Task: estimate the PBEsol result for AgLi$_2$AsSe$_4$ (space group I$\bar{4}$2m).
Answer: volume 24 Å³/atom